DFT results

Q: What does HSE06 give for NbAg₂ (P6/mmm) (remark: without LO-TO splitting)?
A: The maximum zone-center phonon frequency (no LO-TO splitting) is 191 cm⁻¹.

Task: estimate the PBEsol result for CaCdC₂O₆ (R3̄) (on the lattice of CaMgC2O6) (remark: without LO-TO splitting).
Answer: maximum zone-center phonon frequency (no LO-TO splitting) 1471 cm⁻¹

Q: What does PET-OMAD-S (machine-learned potential) give for Cu6PbWSe8 (F-43m) (remark: without LO-TO splitting)?
A: The maximum zone-center phonon frequency (no LO-TO splitting) is 286 cm⁻¹.

Q: What does EAM (force field) give for Co₂Cu (I4/mcm) (remark: without LO-TO splitting)?
A: The maximum zone-center phonon frequency (no LO-TO splitting) is 392 cm⁻¹.

Task: estimate the EAM (force field) result for FePdCu₂ (I4̄m2) (remark: without LO-TO splitting).
Answer: maximum zone-center phonon frequency (no LO-TO splitting) 252 cm⁻¹

Experimentally, unstrained GeO2 (rutile, P42/mnm) has a highest zone-centre phonon of 870 cm⁻¹ (B2g Raman).
Q: What does PBEsol give for rutile GeO₂ (-0.5% uniaxial strain along [100]) (remark: without LO-TO splitting)?
A: The maximum zone-center phonon frequency (no LO-TO splitting) is 820 cm⁻¹.

Task: estimate the SevenNet-0+D3(BJ) (machine-learned potential) result for Rb₂NaNbO₄ (I4̄2m) (remark: without LO-TO splitting).
Answer: maximum zone-center phonon frequency (no LO-TO splitting) 790 cm⁻¹

Q: What does PET-OMAD-S (machine-learned potential) give for Na3AsS4 (I-42m) (remark: doubtful: it relaxed to a cell whose proportions differ from the given one's by over 8%; without LO-TO splitting)?
A: The maximum zone-center phonon frequency (no LO-TO splitting) is 402 cm⁻¹.

Q: What does PBEsol0 give for NaIn4I5 (R-3m) (remark: without LO-TO splitting)?
A: The maximum zone-center phonon frequency (no LO-TO splitting) is 143 cm⁻¹.

Task: estimate the MACE-MPA-0+D3(BJ) (machine-learned potential) result for Ga2Al3B3As8 (P-6m2) (remark: without LO-TO splitting).
Answer: maximum zone-center phonon frequency (no LO-TO splitting) 618 cm⁻¹

Q: What does PBEsol give for CdSnCl6 (R-3) (remark: without LO-TO splitting)?
A: The maximum zone-center phonon frequency (no LO-TO splitting) is 302 cm⁻¹.

Task: estimate the PBEsol result for KBaMo₆S₆ (P6̄) (remark: without LO-TO splitting).
Answer: maximum zone-center phonon frequency (no LO-TO splitting) 353 cm⁻¹